DFT results

DFT (r2SCAN) gives a (100)-oriented MoRuAl4 surface in Cmmm (film thickness 4.5 Å) a WF of 4.46 eV.